Li3B2N2 in Immm
functional: r2SCAN+rVV10
net moment: 0.00 μB/atom

MgBeF4 in No. 88
functional: DFT-HSE06
net moment: 0.00 μB/atom

Sc3Zr6C8 in P1
functional: DFT (LDA)
net moment: 0.00 μB/atom

EuSiN2 in P21/c
functional: DFT-r2SCAN
net moment: 1.75 μB/atom

platinum disulphide in No. 164
functional: HSE06+D3
net moment: 0.00 μB/atom

Cs2VSe3 in No. 12
functional: r2SCAN+rVV10
net moment: 0.00 μB/atom

Sc3SeS in No. 129
functional: r2SCAN+D4
remark: the magnetic order is undecided
net moment: 0.00 μB/atom

Sc17RuTaMo2O36 in No. 1
functional: DFT-r2SCAN
remark: the magnetic order is undecided
net moment: 0.07 μB/atom

Pd5Pb3 in No. 63
functional: DFT-r2SCAN
net moment: 0.00 μB/atom

Zr5Os4 in I-43m
functional: DFT-r2SCAN
net moment: 0.00 μB/atom

inverse perovskite Ba3SiO
functional: DFT-r2SCAN
net moment: 0.00 μB/atom

hafnium vanadate in No. 15
functional: DFT-r2SCAN
net moment: 0.00 μB/atom

CaHf2ZrN4 in No. 166
functional: DFT-r2SCAN
net moment: 0.00 μB/atom

α-manganese(II) orthogermanate
functional: r2SCAN+U
net moment: 0.00 μB/atom

sodium tetratitanate in No. 2
functional: r2SCAN+rVV10
net moment: 0.00 μB/atom

Mg2TaN3 in C2/m
functional: DFT-HSE06
net moment: 0.00 μB/atom

Nb4XeF22 in No. 1
functional: r2SCAN+rVV10
net moment: 0.00 μB/atom

InSi24Sb8 in No. 164
functional: DFT-r2SCAN
net moment: 0.00 μB/atom

CaFe4(AsO4)2(SO4)4 in No. 1
functional: r2SCAN+rVV10
net moment: 0.00 μB/atom

ordered Sr0.5Ca0.5O in No. 123
functional: DFT-r2SCAN
net moment: 0.00 μB/atom

Cr3Te4 in I-43m
functional: DFT-r2SCAN
net moment: 1.43 μB/atom
experimental value: Cr3Te4 (monoclinic, C2/m): saturation moment per atom 0.986 μB

Bi6Al5IrW6O36 in No. 150
functional: DFT-r2SCAN
net moment: 0.00 μB/atom

Y3W2SbO12 in No. 3
functional: DFT-r2SCAN
net moment: 0.00 μB/atom

olivine-type LiInSiO4
functional: DFT-r2SCAN
net moment: 0.00 μB/atom

Hg2Cd2TeSe3 in No. 115
functional: r2SCAN+rVV10
net moment: 0.00 μB/atom

TiGeBAsO8 in P31
functional: DFT-HSE06
net moment: 0.00 μB/atom

Ca3MgCdO5 in Cm
functional: DFT-r2SCAN
net moment: 0.00 μB/atom

MgAl2Se4 in No. 82
functional: r2SCAN+rVV10
net moment: 0.00 μB/atom

CsGa3Th3Te3 in No. 12
functional: r2SCAN+rVV10
net moment: 0.00 μB/atom

TmAgGe in No. 189
functional: DFT-r2SCAN
remark: 4f moments left out
net moment: 0.00 μB/atom

EuMg3(BF4)8 in No. 1
functional: r2SCAN+rVV10
remark: the magnetic order is undecided
net moment: 0.16 μB/atom

Co2SiN3 in No. 36
functional: DFT-r2SCAN
net moment: 0.00 μB/atom